crystal & symmetry & theory & VB1–VB2 splitting [eV] \\
\hline
C15H13ClN4O4 & P-1 & r2SCAN+rVV10 & 0.13 \\
TlPb2Ta3O10 & P4/mmm & r²SCAN & 0.13 \\
monoclinic LiZr(CO$_{3}$)(PO$_{4}$) & P2$_{1}$, #4 & r²SCAN & 0.00 \\
rhombohedral GeP$_{2}$Se$_{6}$ & R3, #146 & r2SCAN+rVV10 & 0.02 \\
In2PaVO8 & Cmmm & r²SCAN & 0.03 \\
tetragonal Ag$_{4}$ICl$_{3}$ & I-42m, #121 & r2SCAN+rVV10 & 0.00 \\
trigonal AcAlSeO$_{6}$ & P312, #149 & r²SCAN & 0.15 \\
monoclinic C$_{8}$H$_{18}$Cl$_{4}$N$_{2}$O$_{4}$Pt & P2$_{1}$/c, #14 & r2SCAN+rVV10 & 0.00 \\
Ba2Pt(OH)8 & Pbca & r²SCAN & 0.00 \\
monoclinic MgSn$_{2}$F$_{6}$ & P2$_{1}$/c, #14 & r²SCAN & 0.00 \\
cubic K$_{6}$SnI$_{8}$ & Fm-3m, #225 & r2SCAN+rVV10 & 0.91 \\
monoclinic LaTm$_{3}$S$_{6}$ & P2$_{1}$/m, #11 & r²SCAN & 0.35 \\
monoclinic NH$_{4}$AlBP$_{2}$O$_{8}$(OH) & P2$_{1}$/c, #14 & r²SCAN & 0.00 \\
Ag2In2GeSe6 & Cc & r2SCAN+rVV10 & 0.07 \\
SrTiN2 & P4/nmm & r²SCAN & 0.00 \\
triclinic C$_{7}$H$_{14}$Cl$_{2}$N$_{6}$OS$_{2}$ & P-1, #2 & r2SCAN+rVV10 & 0.02 \\